HSE06 hybrid DFT run on m-HfO2, Co at an interstitial site, charge +2, spin 1/2, about Ci symmetry, nucleus: O with 4 Hf at 2.17 to 2.23 Å, 3.1 Å from the atom with the most spin, mean of 2 alike finished: isotropic ¹⁷O hyperfine coupling a = -0.36 MHz, axial ¹⁷O hyperfine coupling b (A∥ = a + 2b) = -0.56 MHz, quadrupole coupling eQVzz/h of ¹⁷O = -0.63 MHz, field-gradient asymmetry η = 0.73, net spin on the atom (in its Voronoi cell) = 0.001 electrons, net p spin on the atom (in its PAW sphere) = 0.001 electrons
PBEsol on HSE06 geometries run on corundum (Al2O3), H at an interstitial site adjacent to a Ge atom occupying an Al lattice site, charge -1, spin 1/2, about C3 symmetry, nucleus: O with 3 Al at 1.80 to 1.90 Å, 2.46 Å from the atom with the most spin, mean of 3 alike finished: isotropic ¹⁷O hyperfine coupling a = -44.0 MHz, axial ¹⁷O hyperfine coupling b (A∥ = a + 2b) = -10.2 MHz, quadrupole coupling eQVzz/h of ¹⁷O = 2.19 MHz, net spin on the atom (in its Voronoi cell) = 0.071 electrons
r2SCAN on HSE06 geometries run on α-quartz SiO2 [P3221], Mg on Si's site next to a vacancy of O, charge -1, spin 1/2, about C1 symmetry, nucleus: O with 1 Si at 1.55 Å and 1 Mg at 1.82 Å, 4.28 Å from the atom with the most spin (remark: in a test radical the isotropic part was over 25% off the all-electron value) finished: isotropic ¹⁷O hyperfine coupling a = -3.26 MHz, axial ¹⁷O hyperfine coupling b (A∥ = a + 2b) = -1.62 MHz